## RbSr(BH₄)₃ (space group Pna2₁)
r2SCAN results
electrons per atom (filled shells, Rb 4p): 6.0
band centre from the valence band top (filled shells, Rb 4p): -8.49 eV
electrons per atom (filled shells, B 2p): 2.9
band centre from the valence band top (filled shells, B 2p): -0.90 eV
electrons per atom (filled shells, H 1s): 1.0
band centre from the valence band top (filled shells, H 1s): -2.08 eV

## Ti₂Mn₃Al intermetallic (space group P4/mmm)
r2SCAN results
electrons per atom (filled shells, Ti 3d): 3.0
band centre from the Fermi level (filled shells, Ti 3d): -1.60 eV
electrons per atom (filled shells, Mn 3d): 5.8
band centre from the Fermi level (filled shells, Mn 3d): -2.39 eV
electrons per atom (filled shells, Al 3p): 2.6
band centre from the Fermi level (filled shells, Al 3p): -3.43 eV

## La₂Ir₃PtGa₄ intermetallic (space group P4̄m2)
r2SCAN results
electrons per atom (filled shells, Pt 5d): 8.9
band centre from the Fermi level (filled shells, Pt 5d): -3.84 eV
electrons per atom (filled shells, Ga 4s): 1.1
band centre from the Fermi level (filled shells, Ga 4s): -7.08 eV
electrons per atom (filled shells, Ga 4p): 2.1
band centre from the Fermi level (filled shells, Ga 4p): -3.47 eV

## RePO₃Cl₆ (space group P2₁/c)
r²SCAN+rVV10 results
electrons per atom (filled shells, Re 5d): 4.1
band centre from the valence band top (filled shells, Re 5d): -4.82 eV
electrons per atom (filled shells, P 3p): 1.4
band centre from the valence band top (filled shells, P 3p): -5.76 eV
electrons per atom (filled shells, O 2p): 4.6
band centre from the valence band top (filled shells, O 2p): -3.33 eV

## cesium palladium carbide Cs₂PdC₂ (space group P3̄m1)
r2SCAN results
electrons per atom (filled shells, Cs 5p): 6.0
band centre from the valence band top (filled shells, Cs 5p): -9.22 eV
electrons per atom (filled shells, Pd 4d): 9.3
band centre from the valence band top (filled shells, Pd 4d): -1.52 eV
electrons per atom (filled shells, C 2p): 3.3
band centre from the valence band top (filled shells, C 2p): -3.13 eV

## Sc3Pd2CuAl3 (space group P-62m)
r2SCAN results
electrons per atom (filled shells, Sc 3d): 1.8
band centre from the Fermi level (filled shells, Sc 3d): -2.07 eV
electrons per atom (filled shells, Pd 4d): 9.3
band centre from the Fermi level (filled shells, Pd 4d): -3.77 eV
electrons per atom (filled shells, Cu 3d): 9.7
band centre from the Fermi level (filled shells, Cu 3d): -3.80 eV

## CaYCuS3 (space group P21/m)
r2SCAN results
electrons per atom (filled shells, Y 4d): 1.8
electrons per atom (filled shells, Cu 3d): 9.7
band centre from the valence band top (filled shells, Cu 3d): -2.19 eV
electrons per atom (filled shells, S 3p): 5.0
band centre from the valence band top (filled shells, S 3p): -3.32 eV

## Sc₆CO₂N₃ (space group C2/m)
r2SCAN results
electrons per atom (filled shells, Sc 3d): 1.5
band centre from the Fermi level (filled shells, Sc 3d): -3.97 eV
electrons per atom (filled shells, C 2p): 3.5
band centre from the Fermi level (filled shells, C 2p): -2.48 eV
electrons per atom (filled shells, O 2p): 5.0
band centre from the Fermi level (filled shells, O 2p): -6.16 eV

## AuAsO₄ (space group C2/c)
r2SCAN results
electrons per atom (filled shells, Au 5d): 8.8
band centre from the valence band top (filled shells, Au 5d): -3.30 eV
electrons per atom (filled shells, As 4s): 0.6
band centre from the valence band top (filled shells, As 4s): -9.10 eV
electrons per atom (filled shells, As 4p): 1.2
band centre from the valence band top (filled shells, As 4p): -5.11 eV

## Ba2YMnTe5 (space group Cmc21)
r²SCAN+rVV10 results
electrons per atom (filled shells, Ba 5p): 6.0
band centre from the Fermi level (filled shells, Ba 5p): -12.86 eV
electrons per atom (filled shells, Y 4d): 1.9
electrons per atom (filled shells, Mn 3d): 5.4
band centre from the Fermi level (filled shells, Mn 3d): -3.07 eV
electrons per atom (filled shells, Te 5s): 1.8

## Ca₃AuGa₃Sn₂ intermetallic (space group P6̄2m)
r2SCAN results
electrons per atom (filled shells, Sn 5s): 1.5
band centre from the Fermi level (filled shells, Sn 5s): -7.40 eV
electrons per atom (filled shells, Sn 5p): 3.5
band centre from the Fermi level (filled shells, Sn 5p): -2.18 eV

## La₂Pd₃Al₉ intermetallic (space group Cmcm)
r2SCAN results
electrons per atom (filled shells, Al 3p): 2.0
band centre from the Fermi level (filled shells, Al 3p): -3.87 eV